Within r2SCAN, Cs$_2$PbF$_6$ in P$\bar{3}$m1 is found to have a net moment of 0.0 μB per atom.
TlO(NO$_3$) in Pcca was studied in HSE06, where its calculated band gap equals 1.4 eV.